We ran GGA-PBEsol on monoclinic NiCo₄Pd (space group P2/m) and found that its D(E) averaged from about 0.2 eV below to about 0.2 eV above EF is 0.864 states/eV per atom, its spin polarization P close to the Fermi level is -63.82 %, its arithmetic mean of the Voigt and Reuss shear moduli is 112.4 GPa, its Hill Young's modulus EH is 290.1 GPa, its largest on-site spin moment is 1.735 μ_B and its Poisson's ratio (Hill) is 0.291.

When rhombohedral Hf₂GaO (space group R3m) is calculated with HISS, the atomic volume is 15.3 Å³/atom.

We ran GGA-PBEsol on cubic ZnZrIrNi (space group F4̄3m) (in the MgZrIrNi lattice) and found that its D(E) averaged from about 0.2 eV below to about 0.2 eV above EF is 0.654 states/eV per atom and its ⟨vF⟩ is 4.226 10⁵ m/s.

We ran r2SCAN meta-GGA on MnWPt10 (space group C2/m) (remark: not the ground state) and found that its spin polarization P close to the Fermi level is 0.63 %, its highest zone-center phonon frequency of the computed cell is 219.7 1/cm and its largest on-site spin moment is 4.223 μ_B.

When trigonal Pd₂Tl₃ (space group P3̄m1) ((101̄0) in-plane biaxial strain of -2.4%) is calculated with HSE06 hybrid DFT (remark: without LO-TO splitting), the highest optical phonon frequency at Γ is 170 1/cm.

We ran Stillinger-Weber (force field) on rhombohedral Cd₃ZnS₂Te₂ (space group R3m) and found that its lowest zone-center optical phonon frequency (negative if imaginary) is 44.51 1/cm.

We ran r2SCAN meta-GGA on trigonal MgSc₂GeO₆ (space group P3̄m1) ((0001) in-plane biaxial strain of -0.8%) and found that its strain component in the direction normal to (0001) is 1.580 %.

When monoclinic Sr₂SnPbO₆ (space group Cm) is calculated with GGA-PBEsol, the atomic volume is 15.6 Å³/atom.

We ran HSE06 hybrid DFT on ZrCo2P2 (space group P-3m1) and found that its D(E) averaged from about 0.2 eV below to about 0.2 eV above EF is 0.460 states/eV per atom.

When trigonal Al₆N₅P (space group P31m) is calculated with LAK, the calculated minimum vertical band gap is 4.251 eV.

When orthorhombic Zr₂Ru₃IrSi₃ (space group Amm2) is calculated with GGA-PBEsol, the electron-phonon coupling parameter is 0.430 and the conduction-electron mean free path at 300 K is 3.415 nm.

We ran HSE06 hybrid DFT on rhombohedral Ta₂NiAl₃ (space group R3̄m) (remark: doubtful: it includes the strain energy of another functional's geometry) and found that its enthalpy of formation is -0.54 eV/atom.

When monoclinic Sn₂S₃Te (space group C2/m) is calculated with rVV10, the atomic volume is 26.2 Å³/atom.

We ran DFT-LDA on trigonal Cu₂Al₃ (space group P3̄m1) and found that its atomic volume is 14.2 Å³/atom.

When orthorhombic Cd₇S₃Te₄ (space group Imm2) is calculated with HISS, the calculated band gap is 1.35 eV.

When monoclinic CuAgGeS₂Te (space group Cm) (under biaxial strain of +3% in the (010) plane, other dimensions fixed) is calculated with PBEsol+D3(BJ) (remark: doubtful: the gap is so narrow that the bands may be crossed or inverted), the calculated minimum vertical band gap is 0.017 eV.

We ran r2SCAN meta-GGA on rhombohedral CaMg₃C₄N₈ (space group R3̄m) and found that its enthalpy of formation is -0.86 eV/atom.

When trigonal TaVN (space group P31m) is calculated with r2SCAN meta-GGA, the calculated band gap is 0.00 eV.

When cubic LaAlH₆ (space group Fm3̄m) is calculated with HSE06 hybrid DFT, the calculated band gap is 3.02 eV.

We ran HSE06 hybrid DFT on tetragonal AlGe₂Sb (space group I4̄2d) ((001) in-plane biaxial strain of +0.8%) and found that its lattice parameter a is 5.993 Å, its c is 11.90 Å, its mass density is 4.570 g/cc, its average nearest-neighbor distance is 2.551 Å, its shortest Ge–neighbor distance in the first coordination shell is 2.511 Å and its longest Ge–X distance (X = first-shell neighbor) is 2.671 Å.

We ran HSE06 hybrid DFT on tetragonal SrZrO₂Se (space group P4mm) and found that its calculated minimum vertical band gap is 3.965 eV.

We ran r2SCAN meta-GGA on tetragonal LaLuScMg₃ (space group I4/mmm) and found that its atomic volume is 26.7 Å³/atom.

When trigonal MgZn₅S₄Se₂ (space group P3m1) ((0001) in-plane biaxial strain of -1%) is calculated with GGA-PBEsol, the lowest zone-center optical phonon frequency (negative if imaginary) is 33.35 1/cm, the orientationally averaged electronic relative permittivity εr,∞ is 6.099, the polarization-averaged long-wavelength refractive index is 2.470 and the linear birefringence (e-ray index minus o-ray index) is 0.007.

When cubic AuNiIn (space group F4̄3m) (in the AuAgIn lattice) is calculated with HSE06 hybrid DFT (remark: doubtful: a missing or small moment may come from starting with too little spin, or none), the magnetic moment per atom is 0.00 μB/atom.

We ran r2SCAN meta-GGA on Mg2Zn2S3Te (space group P3m1) (on the lattice of Cd2Zn2S3Te) and found that its average nearest-neighbor distance is 2.474 Å and its ⟨dNN⟩ (Mg site, 4-fold coordination) is 2.571 Å.

We ran DFT-LDA on tetragonal AgSc₂In (space group P4/mmm) and found that its D(E) averaged from about 0.2 eV below to about 0.2 eV above EF is 1.114 states/eV per atom.

We ran PET-OMat-S (machine-learned potential) on PbNb2GaSb2 (space group P-4m2) and found that its arithmetic mean of the Voigt and Reuss shear moduli is 60.10 GPa, its Hill Young's modulus EH is 151.3 GPa, its elastic constant C11 is 148.1 GPa, its elastic constant C12 is 89.81 GPa, its elastic constant C13 is 67.29 GPa and its elastic constant C33 is 198.2 GPa.

When trigonal In₂Al₂P₃As (space group P3m1) (in the Ga₂Al₂P₃As lattice) is calculated with r2SCAN meta-GGA, the average nearest-neighbor distance is 2.351 Å and the ⟨dNN⟩ (In site, 4-fold coordination) is 2.456 Å.

We ran HSE06 hybrid DFT on tetragonal Ca₃Ag₂Ga (space group P4/mmm) and found that its bulk modulus B0 is 36 GPa.

When rhombohedral MgHgZn₂S₄ (space group R3m) ((0001) in-plane biaxial strain of +2.4%) is calculated with HSE06 hybrid DFT, the atomic volume is 22.8 Å³/atom.

We ran DFT-LDA on hexagonal ZnGeN₂ (space group P6₃/mmc) (remark: doubtful: the cell is unstable against strain in DFT) and found that its elastic constant C11 is 116.0 GPa, its elastic constant C12 is 55.89 GPa, its elastic constant C13 is 85.54 GPa, its elastic constant C33 is 387.7 GPa and its elastic constant C44 is -19.34 GPa.

We ran GGA-PBEsol on orthorhombic CsRbAu₂O₄ (space group Amm2) and found that its electron effective mass m* is 1.67 m0.